| Formula | Symmetry | Theory | Result | observed |
|---|---|---|---|---|
| wurtzite AlAs | P63mc | r2SCAN shifted to the HSE06 gap | refractive index for 589 nm light polarised normal to the c axis 3.08; index of refraction along c at a wavelength of 589 nm 3.14 | AlAs (F-43m): refractive index 2.97 (300 K); AlAs (zincblende, F-43m): refractive index 3.3 (wavelength between 540 and 590 nm) |
| Cu1 Mg1 Mn3 O8 | Cm | r2SCAN+U shifted to the HSE06 gap | principal refractive index at 589 nm (8° from a) 2.32; n (λ = 589 nm, E nearly ⊥ ab) 2.35; refractive index at 589 nm for light polarized along b 2.40 | - |
| PbCo(SeO3)2 | Pna21 | r2SCAN+U shifted to the HSE06 gap | index of refraction for a-polarized light (589 nm) 2.05; refractive index at 589 nm for light polarized along b 2.11; index of refraction along c at a wavelength of 589 nm 2.17 | - |
| Cu1 Ga2 I1 Te3 | Cm | r2SCAN+rVV10 shifted to the HSE06 gap | refractive index at 589 nm for light polarized along b 3.08; refractive index nearly perpendicular to (100) at a wavelength of 589 nm 3.36; RI at 589 nm (4° from the c axis) 3.45 | - |
| Mn1 Pb5 S6 | C2/m | r2SCAN+rVV10 shifted to the HSE06 gap | RI at 589 nm (13° from the c axis) 4.24; refractive index at 589 nm for light polarized along b 4.29; principal refractive index at 589 nm (32° from a) 4.38 | - |
| Br6 In1 Rb1 Sr1 | P-31c | r2SCAN+rVV10 shifted to the HSE06 gap | refractive index for 589 nm light polarised normal to the c axis 1.79; index of refraction along c at a wavelength of 589 nm 1.77 | - |
| Sb2OS2 | Cmc21 | r2SCAN+rVV10 shifted to the HSE06 gap | index of refraction for a-polarized light (589 nm) 4.44; refractive index at 589 nm for light polarized along b 4.16; index of refraction along c at a wavelength of 589 nm 3.56 | Sb2OS2 (kermesite, P-1): refractive index 2.75 (at 589 nm, anisotropic crystal) |
| InMoO4 | Cmmm | r2SCAN+U shifted to the HSE06 gap | index of refraction for a-polarized light (589 nm) 2.85; refractive index at 589 nm for light polarized along b 2.27; index of refraction along c at a wavelength of 589 nm 2.67 | - |
| Cu2 Lu1 O4 | C2/c | r2SCAN shifted to the HSE06 gap | RI at 589 nm (61° from the c axis) 3.25; principal refractive index at 589 nm (17° from a) 3.83; refractive index at 589 nm for light polarized along b 4.02 | - |
| Bi2 O2 S3 Sr2 | C2/m | r2SCAN shifted to the HSE06 gap + spin-orbit coupling | RI at 589 nm (3° from the c axis) 2.37; refractive index nearly perpendicular to (100) at a wavelength of 589 nm 3.65; refractive index at 589 nm for light polarized along b 3.86 | - |
| Ba2 Ge4 La2 O13 | C2/c | r2SCAN shifted to the HSE06 gap | refractive index at 589 nm normal to the bc plane 1.82; index of refraction along c at a wavelength of 589 nm 1.83; refractive index at 589 nm for light polarized along b 1.85 | - |
| K2 Pb2 S6 U1 | C2/m | r2SCAN+rVV10 shifted to the HSE06 gap | refractive index at 589 nm normal to the ab plane 2.35; index of refraction for a-polarized light (589 nm) 2.89; refractive index at 589 nm for light polarized along b 2.90 | - |
| Bi1 O4 V1 | Cmcm | r2SCAN shifted to the HSE06 gap | index of refraction for a-polarized light (589 nm) 2.25; refractive index at 589 nm for light polarized along b 2.24; index of refraction along c at a wavelength of 589 nm 2.32 | Bi1 O4 V1 (phase not stated): refractive index 2.45 (single crystal, at 670 nm, mean refractive index), refractive index 2.45 (at 670 nm, mean index) |
| Cs2 H6 O6 Si1 | R-3 | r2SCAN shifted to the HSE06 gap | refractive index for 589 nm light polarised normal to the c axis 1.58; index of refraction along c at a wavelength of 589 nm 1.59 | - |
| Ba2PrPaO6 | P21/c | r2SCAN shifted to the HSE06 gap | n (λ = 589 nm, E nearly ⊥ ab) 1.96; refractive index at 589 nm for light polarized along b 1.96; principal refractive index at 589 nm (3° from a) 1.98 | - |
| C16H15AgN4O3S | P-1 | r2SCAN+rVV10 shifted to the HSE06 gap | RI at 589 nm (21° from the c axis) 1.75; principal refractive index at 589 nm (47° from a) 1.82; principal refractive index at 589 nm (43° from a) 1.92 | - |
| Ba2SnS3F2 | Pnma | r2SCAN shifted to the HSE06 gap | index of refraction for a-polarized light (589 nm) 2.15; refractive index at 589 nm for light polarized along b 2.21; index of refraction along c at a wavelength of 589 nm 2.07 | - |
| TlAcGeS4 | P21/m | r2SCAN+rVV10 shifted to the HSE06 gap | principal refractive index at 589 nm (39° from a) 2.49; refractive index at 589 nm for light polarized along b 2.50; RI at 589 nm (22° from the c axis) 2.57 | - |
| NaCo(SO4)F·2H2O | P21/m | r2SCAN+U shifted to the HSE06 gap | refractive index nearly perpendicular to (100) at a wavelength of 589 nm 1.56; refractive index at 589 nm for light polarized along b 1.56; RI at 589 nm (9° from the c axis) 1.57 | - |
| NaYAt4 | P2/m | r2SCAN shifted to the HSE06 gap + spin-orbit coupling | principal refractive index at 589 nm (44° from a) 2.35; RI at 589 nm (44° from the c axis) 2.44; refractive index at 589 nm for light polarized along b 2.51 | - |
| O9 Ta2 Th2 | C222_1 | r2SCAN shifted to the HSE06 gap | index of refraction for a-polarized light (589 nm) 2.19; refractive index at 589 nm for light polarized along b 2.18; index of refraction along c at a wavelength of 589 nm 2.23 | - |
| Fe2PdCl8 | C2/m | r2SCAN+U+rVV10 shifted to the HSE06 gap | refractive index at 589 nm for light polarized along b 1.92; RI at 589 nm (30° from the c axis) 1.99; principal refractive index at 589 nm (33° from a) 2.16 | - |
| C8H16Cl2N4O2 | P2_1 | r2SCAN+rVV10 shifted to the HSE06 gap | refractive index at 589 nm for light polarized along b 1.60; RI at 589 nm (20° from the c axis) 1.72; principal refractive index at 589 nm (17° from a) 1.73 | - |
| Cr1 La2 Mn1 O6 | P-1 | r2SCAN+U shifted to the HSE06 gap | real part of the refractive index at 589 nm with the electric field 42° off the b axis 2.20; RI at 589 nm (22° from the c axis) 2.28; principal refractive index at 589 nm (39° from a) 2.29 | - |